DFT results

Formula, Case, Functional, Remark, Result
Si-terminated CoSi2(111) with an adlayer of CH3O, 1.12 nm² of surface per periodic cell, RPBE//rev-vdW-DF2, not checked against measurements, "mean formation energy per adsorbate at 0.9 per nm², referenced to CH4(g), H2O(g) and H2(g) 0.92 eV"
adlayer of TaCp on N-terminated ε-TaN(10-11), 1.96 nm² of surface per periodic cell, optB88-vdW//rev-vdW-DF2, "not checked against measurements; a forced packing, past saturation", "adlayer formation energy per adsorbate at 4.6/nm², with bulk Ta, gaseous CH4 and gaseous H2 as reference states 4.55 eV; adlayer formation energy per adsorbate at 5.1/nm², with bulk Ta, gaseous CH4 and gaseous H2 as reference states 4.97 eV"
an adlayer of atomic Ta on Al-terminated Al3Ta(110), 1.4 nm² cell, RPBE//rev-vdW-DF2, not checked against measurements; the surface itself rearranges, "adsorbate formation energy averaged over the layer, 17.9 nm⁻², taking Ta(s) as the zero of energy for Ta 0.60 eV"
adlayer of IrCp on Al/Ir-terminated IrAl(110), 1.02 nm² of surface per periodic cell, optB88-vdW//rev-vdW-DF2, not checked against measurements, "adlayer formation energy per adsorbate at 1.0/nm², with bulk Ir, gaseous CH4 and gaseous H2 as reference states 5.34 eV; adlayer formation energy per adsorbate at 2.0/nm², with bulk Ir, gaseous CH4 and gaseous H2 as reference states 5.45 eV; adlayer formation energy per adsorbate at 2.9/nm², with bulk Ir, gaseous CH4 and gaseous H2 as reference states 5.45 eV; adlayer formation energy per adsorbate at 3.9/nm², with bulk Ir, gaseous CH4 and gaseous H2 as reference states 5.51 eV"
an adlayer of atomic C on Si-terminated C49-TiSi2(021) (axes a < c < b), 1.36 nm² cell, rev-vdW-DF2, not checked against measurements; the surface itself rearranges, "mean formation energy per adsorbate at 9.6 per nm², against CH4(g) and H2(g) 1.92 eV; mean formation energy per adsorbate at 11.1 per nm², against CH4(g) and H2(g) 1.99 eV"
adsorbed CHC on the (110) surface of molybdenum, 1.12 nm² of surface per periodic cell, r2SCAN+rVV10//rev-vdW-DF2, -, "mean formation energy per adsorbate at 0.9 per nm², against CH4(g) and H2(g) 1.18 eV; mean formation energy per adsorbate at 1.8 per nm², against CH4(g) and H2(g) 1.12 eV; mean formation energy per adsorbate at 2.7 per nm², against CH4(g) and H2(g) 1.13 eV; mean formation energy per adsorbate at 3.6 per nm², against CH4(g) and H2(g) 1.13 eV; mean formation energy per adsorbate at 4.5 per nm², against CH4(g) and H2(g) 1.29 eV; mean formation energy per adsorbate at 5.3 per nm², against CH4(g) and H2(g) 1.41 eV"
an adlayer of CHC on Cu(111), 0.9 nm² cell, r2SCAN+rVV10//rev-vdW-DF2, -, "mean formation energy per adsorbate at 13.3 per nm², against CH4(g) and H2(g) 5.27 eV"
an adlayer of atomic C on Ru(10-15), 1.35 nm² cell, optB88-vdW//rev-vdW-DF2, lies above a mixture of thinner and denser layers in rev-vdW-DF2, "mean formation energy per adsorbate at 5.9 per nm², against CH4(g) and H2(g) 1.36 eV"
an adlayer of CH3O on Si-terminated tetragonal WSi2(112), 1.24 nm² cell, r2SCAN+rVV10//rev-vdW-DF2, not checked against measurements, "mean formation energy per adsorbate at 0.8 per nm², referenced to CH4(g), H2O(g) and H2(g) -0.41 eV; mean formation energy per adsorbate at 2.4 per nm², referenced to CH4(g), H2O(g) and H2(g) -0.37 eV; mean formation energy per adsorbate at 4.8 per nm², referenced to CH4(g), H2O(g) and H2(g) -0.35 eV"
CN adsorbed on Ni/Si-terminated NiSi(111), 1.16 nm² of surface per periodic cell, optB88-vdW//rev-vdW-DF2, not checked against measurements; the surface itself rearranges, "mean formation energy per adsorbate at 8.6 per nm², referenced to CH4(g), NH3(g) and H2(g) 2.54 eV; mean formation energy per adsorbate at 10.4 per nm², referenced to CH4(g), NH3(g) and H2(g) 2.77 eV"
adsorbed NH on the (111) surface of nickel, 0.85 nm² of surface per periodic cell, RPBE//rev-vdW-DF2, not checked against measurements; the surface itself rearranges; at best metastable in rev-vdW-DF2, "mean formation energy per adsorbate at 15.3 per nm², against NH3(g) and H2(g) 1.41 eV"
"P adatom layer on the Al-terminated (001) face of the θ phase, CuAl2", 1.46 nm² of surface per periodic cell, RPBE//rev-vdW-DF2, "not checked against measurements; the surface itself rearranges; at best metastable in rev-vdW-DF2; may be far too high, as forms that rebuild the surface were set aside", "mean formation energy per adsorbate at 14.4 per nm², against PH3(g) and H2(g) -0.03 eV"
layer of adsorbed cyclopentadienyl (Cp) on the Al-terminated (110) surface of Al3Ti, 1.4 nm² of surface per periodic cell, rev-vdW-DF2, "not checked against measurements; the surface itself rearranges; a forced packing, past saturation", "mean formation energy per adsorbate at 6.4 per nm², against CH4(g) and H2(g) 6.62 eV"
CN adlayer on the Si-terminated (10-11) surface of hexagonal MoSi2, 1.07 nm² of surface per periodic cell, r2SCAN+rVV10//rev-vdW-DF2, "not checked against measurements; the surface itself rearranges; at best metastable in rev-vdW-DF2; lies above a mixture of thinner and denser layers in rev-vdW-DF2; may be too high, as it was run without spin; may be far too high, as forms that rebuild the surface were set aside", "mean formation energy per adsorbate at 11.2 per nm², referenced to CH4(g), NH3(g) and H2(g) 2.98 eV"
adlayer of IrCp on Ir(211), 1.09 nm² of surface per periodic cell, optB88-vdW//rev-vdW-DF2, "not checked against measurements; at best metastable in rev-vdW-DF2; a forced packing, past saturation", "adlayer formation energy per adsorbate at 4.6/nm², with bulk Ir, gaseous CH4 and gaseous H2 as reference states 5.24 eV"
an adlayer of Me-amd on Al/Co-terminated CoAl(110), "1.6 nm² cell, Me-amd: N,N'-dimethylacetamidinate", r2SCAN+rVV10//rev-vdW-DF2, "not checked against measurements; the surface itself rearranges; a forced packing, past saturation; the program warned about an electronic state; the slab's lower magnetic state isn't used", "mean formation energy per adsorbate at 4.4 per nm², referenced to CH4(g), NH3(g) and H2(g) 4.35 eV"